Crystal	Symmetry	Method	Density of states N(E) averaged over approximately E_F ± 0.2 eV [states/eV per atom]
Au4AgBi	C2/m	DFT-LDA	0.281